At the PBEsol level, Si: silicon with 1 Pt and 1 H added, structure 152a02 shows an energy referenced to the starting point of -0.50 eV.